[PBEsol] VW (Pm-3m, no. 221): energy of formation = -0.08 eV/atom